DFT results

Task: estimate the r2SCAN+rVV10 result for a Pca2_1 ZrO2 (001) slab in vacuum (6 cation layers) (polar axis c, 1×2 cell, with 2 × (OH⁻ added on the positive face and H⁺ added on the negative face), doped with 1 Y for Zr and 1 interstitial H per 53 Å² cell, dopants in the middle layers) (remark: not checked against measurements).
Answer: site-averaged yttrium effective coordination number 7.7, average nearest-neighbor bond length of Y 2.326 angstrom, average Bader charge on the yttrium atoms 2.26 e, closest Y···H contact distance 3.12 angstrom and avg. bond-vector change (far from dopants) 0.12 angstrom

Q: What does r2SCAN+rVV10 give for a slab model of the tetragonal Hf0.5Zr0.5O2 (101) surface (P42/nmc, free-standing, 6 cation layers) (indexed on a 3.6 × 3.6 × 5.2 Å cell, Hf and Zr in alternate planes, with 2 H2O taken up on each face, doped with 2 Y for Hf and 1 O vacancy per 45 Å² cell, dopants in the middle layers) (remark: not checked against measurements)?
A: The site-averaged yttrium effective coordination number is 7.3, the average nearest-neighbor bond length of Y is 2.323 angstrom, the average Bader charge on the yttrium atoms is 2.26 e, the shortest Y–Y distance is 3.56 angstrom, the smallest separation between yttrium and a vacant oxygen site is 3.97 angstrom and the avg. bond-vector change (far from dopants) is 0.11 angstrom.